Task: estimate the r2SCAN+rVV10 result for a loss peak (mostly the O-H stretch of OH bonded to Si) in the infrared difference spectrum (after less before, reacting groups only, field normal to the surface, 20 cm-1 line width) of the step O-SiMe3* + HfCl4 → O-HfCl3* + SiMe3Cl (earlier: SiMe3(NMe2) binds at O-H and loses NMe2 as HNMe2) on α-cristobalite SiO2(101) with 4.9 single silanols per nm² (1.6 nm² cell) (remark: not checked against measurements; the product may have lower forms).
Answer: integrated IR intensity of a single line as high as the loss peak, per cell 5.2 km/mol